Computed values

1. triclinic PdBeF6 in P-1: DFT-HSE06 theoretical least direct gap 3.64 eV
2. rhombohedral Mn3Cu2O8 in R3m: r2SCAN+U theoretical least direct gap 0.15 eV
3. monoclinic Re2Hg3O8S2 in C2/c: DFT-HSE06 theoretical least direct gap 4.72 eV, theoretical band gap with spin-orbit coupling 4.68 eV, density 6.28 g/cm³, energy above competing phases -19 meV/atom
4. rhombohedral AgLiF2 in R-3m: DFT-HSE06 theoretical least direct gap 5.06 eV, density 5.11 g/cm³, energy above competing phases 44 meV/atom